Q: What does r²SCAN+U ΔSCF give for fluorite-type BaBr2 in Fm-3m?
A: The Eu²⁺ Stokes shift is 0.10 eV.